Calculated properties

1. gas-phase protolysis Rh(EtCp)(CO)2 + HI → RhI(CO)2 + EtCpH, EtCpH: 1-ethylcyclopentadiene: ωB97X-D3(BJ) reaction entropy ΔS_r (298 K, 1 bar) 43.5 J/(mol K), vibrational zero-point term in Δ_rH 10.0 kJ/mol
2. clean (0001) facet of Ru, tetrakis(ethylmethylamido)hafnium adsorbed on a full inhibitor layer of trimethoxy(propyl)silane (bound by Si(nPr)(OMe)3 → SiC6H15O3* + ½ H2; 1.9 per nm²), 10 Pa gas pressure, 1.57 nm² cell: transition-state theory on r²SCAN+rVV10 (remark: not checked against measurements; with estimated vibrations) log10 of the equilibrium fractional coverage of the molecular (non-dissociated) precursor state at 250 °C, ignoring its reactions -8.7
3. wurtzite AlN with Be on 8.33% of the cation sites and Ge on 8.33% of the cation sites, stress-free, one quasi-random Al40Be4Ge4N48 cell: r²SCAN+rVV10 (remark: this method missed its lab check) ε_∞,⊥ 4.34, high-frequency relative permittivity ε_∞ along c 4.56
4. low-density amorphous InGaZnO₄ (5.24 g/cm³), O atom (bonded to 1 In and 2 Ga at 1.82 to 2.15 Å), quenched sample no. 6, free of defects: LAK on r²SCAN geometries (remark: such values missed their lab check; a learned potential made the glass) ¹⁷O C_Q 5.11 MHz
5. α-quartz SiO2(0001) with 9.7 geminal silanols per nm², ordered monolayer of the aminosilane C10H17NSi (O-H* + R-SiMe2(NMe2) → O-SiMe2R* + HNMe2, R = phenyl), 1.95 molecules per nm², 2 per cell: r²SCAN+rVV10 on rev-vdW-DF2 geometries (remark: this kind of calculation missed its lab check; such changes were mostly too negative) coating-induced work function change Δφ from the vacuum level shift under flat-band conditions -0.92 eV
6. Be + Pt system (two neutral atoms in free space), lowest-energy state found, with respect to the isolated atoms: scalar-relativistic ωB97M-V (remark: not checked against measurements) interaction energy at a separation of 0.45 Å 683.7 eV, interaction energy at a separation of 0.5 Å 499.4 eV, interaction energy at a separation of 0.6 Å 281.4 eV
7. MnCl₂(101̄4), reaction Mn* + 2 Cl* + pyridine(g) → Mn vacancy + MnCl2(py)(g) (py = pyridine) at a top Mn atom (originally bonded to 5 Cl), 1.58 nm² surface cell: RPBE//r²SCAN+rVV10 (remark: not checked against measurements) overall reaction energy per atom removed 0.21 eV
8. Ag at the bcc Mo Σ19 (116)[11̄0] symmetric tilt boundary, one segregated atom for every 0.61 nm² of boundary: DFT (r2SCAN) (remark: this method missed its lab check) segregation energy at the preferred site with respect to the substitutional position in bulk Mo (negative = exothermic) -1.33 eV
9. Ge(100)-(2×1):H,OH (one of each per dimer, OH at the same end of every dimer in a row), band of the O-H stretch of OH bonded to Ge (4 modes per cell) at the reacting site before the step O-H* + HfCl4 → O-HfCl3* + HCl, cell area 1.3 nm²: DFT-PBEsol intensity-weighted band centre (harmonic) 3653 1/cm
10. amorphous In₂O₃, In atom (bonded to 5 O; to 6 O without the defect; 2.85 Å from the defect) at an O vacancy holding two H (charge +2; as one H on metal and a hydroxyl; the missing O was bonded to 4 In; nearest metals In at 2.1 Å, In at 2.5 Å, In at 2.8 Å, In at 2.9 Å and In at 3.5 Å): HSE06 on r²SCAN geometries (remark: such values missed their lab check, which had only other elements; a learned potential made the glass) ¹¹⁵In quadrupolar coupling constant C_Q 193 MHz
11. bare NiSi(010), in the setting Pnma, whose b is the shortest axis versus amorphous SiO2 with 4.1 OH per nm², initial uptake of HfCl4 after the inhibitor (dimethylamino)trimethylsilane (100 Pa; a full layer wherever it stays), precursor pressure of 10 Pa: transition-state theory on rev-vdW-DF2//r²SCAN+rVV10 (no better than guessing on published processes) (remark: this method missed its lab check on sticking probabilities; first steps on ideal surfaces, not a film's selectivity; one patch of a glass that a learned potential made; the limits are for a further step that takes 1 s or no time; the slab has a lower form; this approach missed its lab check on selectivity; uptake on NiSi(010) may be too high; uptake on SiO2 may be too high) lower-bound log₁₀ uptake-rate ratio, NiSi(010)/SiO₂, at 150 °C 13.5, lower-bound log₁₀ uptake-rate ratio, NiSi(010)/SiO₂, at 250 °C 8.6, upper limit of log10 of the uptake rate on NiSi(010) over that on SiO₂ at 150 °C 16.5, upper limit of log10 of the uptake rate on NiSi(010) over that on SiO₂ at 250 °C 14.3
12. SrRuO₃/t-PbTiO₃ (P4mm)/SrRuO₃ (001) junction with SrO-terminated electrodes at zero bias (short circuit), 17 cation layers, TiO₂-terminated, -3% biaxial strain, cubic perovskite SrRuO₃ strained to match the film, abrupt interfaces, single domain: TASK on r²SCAN+rVV10 geometries (remark: the same calculation in r2SCAN+rVV10 missed its lab check; sensitive to spin; carriers spilled into the film in r2SCAN+rVV10, so barriers and fields reflect a pinned band edge, not the interface; includes any change in the interface's bonding) switching-induced shift of the electron injection barrier (P away from minus toward the electrode) 3.19 eV
13. HI adsorbed on Si-terminated PtSi(011) (axes b < a < c): detailed balance with unit sticking on rev-vdW-DF2 (remark: this method missed its lab check on binding energies; some starts fell apart, so it may be short-lived) log₁₀ of the desorption rate coefficient in s⁻¹ at 200 °C 11.7, log₁₀ of the desorption rate coefficient in s⁻¹ at 300 °C 12.1, log₁₀ of the desorption rate coefficient in s⁻¹ at 400 °C 12.4
14. clean TiO₂(110) (rutile), ligand transfer O* + SO2Cl2 → O-SO2Cl* + Cl*, which hands Cl to a top Ti atom (originally bonded to 5 O), 1.15 nm² surface cell: HSE06-D3(BJ)//r²SCAN+rVV10 (remark: not checked against measurements; sensitive to the slab's thickness) adsorption energy before reaction (negative if bound) -1.08 eV, reaction energy from the separated reactants to the product -2.57 eV
15. nitrogen at the coincidence interface joining Cu(111) to a graphene bilayer, one solute per 0.66 nm² of interface, 12:13 surface-cell match, rotation angle 16.1°, graphene under -1.5% and -1.5% in-plane strain: r²SCAN+rVV10 (remark: the same calculation in r2SCAN missed its lab check; an idealized interface, with no sites tried inside the graphene) change in ideal cleavage energy per impurity atom with the impurity staying on graphene (Rice–Wang, negative if weakening) 3.16 eV, change in the work of separation per area (solute on the graphene fracture surface) 0.77 J/m²
16. gas-phase ion-pair formation e⁻ + NEtMe2 → CH2NMe2⁺ + CH3⁻ + e⁻, parent molecule: ethyldimethylamine: r²SCAN-D4//ωB97X-D3(BJ) (remark: not checked against measurements) E_th (thermochemical, 0 K) 8.86 eV
17. rutile TiO₂, (001) film of P42/mnm symmetry, in-plane lattice interpolated 50% of the way from unstrained to RhO₂, rutile prototype axes a ≤ b: r²SCAN+rVV10 (remark: not checked against measurements) a-axis length 4.528 Å, b-axis length 4.528 Å, c 2.975 Å, volume per formula unit 30.50 Å3
18. free-standing (101) slab of polar orthorhombic (Pca21) HfO₂ with 12 cation layers, polar axis along c, 3 H₂O adsorbed on each surface and 1 H⁺ transferred from the positive to the negative surface per 36 Å² cell: r²SCAN+rVV10 (remark: not checked against measurements) interlayer spacing between cation layers 1 and 2 (numbered from the positively polarized surface) 1.694 Å, interlayer spacing between cation layers 2 and 3 (numbered from the positively polarized surface) 1.859 Å, interlayer spacing between cation layers 3 and 4 (numbered from the positively polarized surface) 1.813 Å, interlayer spacing between cation layers 4 and 5 (numbered from the positively polarized surface) 1.802 Å, interlayer spacing between cation layers 5 and 6 (numbered from the positively polarized surface) 1.815 Å, interlayer spacing between cation layers 6 and 7 (numbered from the positively polarized surface) 1.811 Å
19. reaction ring-C6* → chain-C6* on Al/Co-terminated CoAl(110), chain-C6: a chain of bare carbon atoms, ring-C6: a ring of bare carbon atoms: harmonic transition-state theory on RPBE//rev-vdW-DF2 log10 k_fwd (s⁻¹) at 200 °C 6.1, log10 k_fwd (s⁻¹) at 300 °C 7.4, log10 k_fwd (s⁻¹) at 400 °C 8.3, log10 of the reverse rate constant in s⁻¹ at 300 °C -11.8
20. atomic O/NiO(100), clean surface, surface concentration 0.73E14 cm-2: r²SCAN+rVV10 (remark: no Hubbard U) net charge of the adsorbed species by Bader partitioning -0.52 e, adsorbate-induced shift of the vacuum level 0.38 eV, magnitude of the net Hirshfeld spin moment on the adsorbate 1.26 μB
21. uncovered (110) face of tungsten, C atom (in C6H6N; bonded to H and 2 C, and to W of the surface; C-C 1.46 to 1.47 Å, C-surface W 2.18 Å; one of 3 alike) of the adsorbed product of the step aniline → NHPh* + H* (aniline dissociates at a bond to H), areal coverage of 0.88 per square nanometer: RPBE ΔSCF on r²SCAN+rVV10 geometries (remark: not checked against measurements; the product may have lower forms) C 1s CLS after adding the surface's pre-adsorption work function (ref. C in gas-phase aniline, bonded to H and 2 C, non-H neighbours at 1.39 and 1.40 Å) -1.13 eV
22. reaction AlH(CH₃)₂Cl* + Ir(CO)₃* → Al(CH₃)₂Cl* + IrH(CO)₃* on the Al/Ir-terminated IrAl(110) surface: optB88-vdW//rev-vdW-DF2 (remark: the same calculation in rev-vdW-DF2 missed its lab check; a bond is so stretched that an adsorbate may be little more than its pieces) reaction barrier referenced to the separately adsorbed reactants 1.05 eV
23. gaseous [(AlF3)2]⁻, doublet, rearranged, anion of: aluminium trifluoride dimer: ωB97X-D3(BJ) zero-point energy 0.425 eV, smallest harmonic wavenumber 9 1/cm, max. harmonic vib. freq. 843 1/cm
24. gaseous InH(OMe)⁻, singlet, anion of: hydrido(methoxo)indium: ωB97X-D3(BJ) zero-point energy 1.202 eV, smallest harmonic wavenumber 85 1/cm, max. harmonic vib. freq. 2963 1/cm